Simulation summary

cubic NbO₆Ra₂Tl [Fm-3m, No. 225]
functional: a calculation of effective masses (r²SCAN on HSE06's structure, without spin-orbit coupling)
mean hole mass: 0.83 mₑ
density-of-states mass of the electrons: 0.68 mₑ
electron mass in the lightest direction: 0.33 mₑ
electron mass in the heaviest direction: 0.33 mₑ
electrons' distance to the next band at their edge: 1.58 eV
density-of-states mass of the holes: 8.69 mₑ

tetragonal Ga₈K₃Mg [I-4m2, No. 119]
functional: PBEsol
net magnetic moment: 0.00 μB per atom

SrYPt2Sb2 [P-3m1]
functional: PBEsol
formation energy: -1.03 eV per atom

trigonal Br₄H₂Lu₃ [P-3m1, No. 164]
functional: r²SCAN+rVV10, for the best-conducting or the mean polarisation
energy of the lowest plasmon for the best-conducting or the mean polarisation: 3.54 eV

CsCl-type LuPd [Pm-3m]
functional: anisotropic Eliashberg theory in PBEsol
superconducting temperature by anisotropic Eliashberg theory: 0.0 K

cubic manganese tetrafluoride [P4₃32, No. 212]
functional: r²SCAN+U
volume: 16.4 Å³ per atom

tetragonal AlCdInTe₄ [I-4, No. 82]
functional: r²SCAN+rVV10
hole mass in the heaviest direction: 0.68 mₑ
holes' distance to the next band at their edge: 0.00 eV
electrons' least distance to the next band, among the states near their edge: 0.85 eV
holes' least distance to the next band, among the states near their edge: 0.00 eV
distance from the electrons' edge to the other spin's: 0.00 eV
distance from the holes' edge to the other spin's: 0.00 eV

orthorhombic CuHfKS₃ [Cmcm, No. 63]
functional: r²SCAN+rVV10
net magnetic moment: 0.00 μB per atom

monoclinic Ag₂Al₂STe₃ [C2, No. 5]
functional: r²SCAN+rVV10
net magnetic moment: 0.00 μB per atom

monoclinic BeO₆V₂ [C2/c, No. 15]
functional: r²SCAN+rVV10
formation energy: -2.60 eV per atom

triclinic Br₂Cl₂GePb [P1, No. 1]
functional: r²SCAN+rVV10
lowest optical vibration: 45 cm⁻¹
highest vibration at Γ, with the longitudinal shift: 277 cm⁻¹
total width of the hyperbolic ranges: 173 cm⁻¹
lowest polar vibration: 45 cm⁻¹

monoclinic Au₄Sr₅ [P2₁/c, No. 14], wavelength: 633, thickness: 10
functional: PBEsol
least plasma energy over polarisations: 2.27 eV
ratio of the second-greatest to the greatest of the three principal plasma energies: 0.92
reflectance at 633 nm: 68 %
plasmonic quality −ε1/ε2 at 633 nm: 0.98
lightness L*: 86
redness a*: -10